DFT results

Crystal & Functional & Remark & Result \\
\hline
single oxygen atom adsorbed on a suspended GaSe monolayer & r2SCAN+rVV10 & - & ground-state charge for electron chemical potential at midgap 0.00 e \\
silicon atom replacing molybdenum in a free-standing 2H-MoSe₂ monolayer & HSE06 & a charge is only barely stable & ground-state charge for electron chemical potential at midgap 0.00 e; highest stable charge state 1 e; lowest thermodynamically stable charge state -2 e \\
pair of neighboring Se vacancies in the same atomic plane of a freestanding InSe monolayer & rev-vdW-DF2 & - & ground-state charge for electron chemical potential at midgap 0.00 e \\
Pd substitutional at the S site of freestanding single-layer 1T-SnS₂ & rev-vdW-DF2 & a further charge may be stable & ground-state charge for electron chemical potential at midgap 0.00 e \\
intralayer Cr interstitial in free-standing monolayer 2H-MoTe₂ & r2SCAN+rVV10 & - & ground-state charge for electron chemical potential at midgap 0.00 e \\
isolated cobalt adatom on an unsupported 2H-WSe₂ monolayer & rev-vdW-DF2 & - & ground-state charge for electron chemical potential at midgap 0.00 e \\
rhodium-doped penta-PdSe₂ monolayer, rhodium on the palladium site, free-standing & dielectric-dependent range-separated hybrid r2SCAN & - & ground-state charge for electron chemical potential at midgap 0.00 e; highest stable charge state 0.00 e; lowest thermodynamically stable charge state -1 e \\
intralayer Mo_i in freestanding 1L-MoS₂ (2H, biaxial strain ε = +4%) & dielectric-dependent range-separated hybrid r2SCAN & - & ground-state charge for electron chemical potential at midgap 0.00 e; highest stable charge state 1 e; lowest thermodynamically stable charge state 0.00 e \\
substitutional V at the W site in freestanding monolayer 2H-WS₂ under 2% biaxial tensile strain & r2SCAN+rVV10 & - & ground-state charge for electron chemical potential at midgap -1 e \\
CH3 on N's site in free-standing monolayer h-BN & rev-vdW-DF2 & - & ground-state charge for electron chemical potential at midgap 0.00 e \\
Zr substitutional at the Hf site of freestanding single-layer 1T-HfS₂ & dielectric-dependent range-separated hybrid r2SCAN & - & ground-state charge for electron chemical potential at midgap 0.00 e; lone stable charge state 0.00 e \\
H adatom on freestanding monolayer β-antimonene & r2SCAN+rVV10 & - & ground-state charge for electron chemical potential at midgap 0.00 e \\
single oxygen atom adsorbed on a suspended TiS₃ monolayer & r2SCAN+rVV10 & a further charge may be stable & ground-state charge for electron chemical potential at midgap 0.00 e \\
an adatom of H on free-standing monolayer 2H-WTe2 & HSE06 & - & ground-state charge for electron chemical potential at midgap 1 e; highest stable charge state 1 e; lowest thermodynamically stable charge state -1 e \\